Calculated properties

At the PBEsol ΔSCF on r²SCAN+rVV10 geometries level, a surface Ru atom (bonded to H, 6 Al and 4 Ru, and to C of the adsorbate; 0.1 Å above the adsorbate-free surface's top heavy atom; one of 2 alike) beside intact adsorbed Sn(NMe2)4 on bare RuAl (110) substrate (surface concentration Γ = 1.00 nm⁻²) (remark: its lab check passed, but had no case like this; partly dissociated, with a bond stretched by over 18%; at best metastable, as a reacted form is lower) shows a core-level Ru 3d5/2 binding-energy shift (relative to the substrate's own line) of 0.06 eV.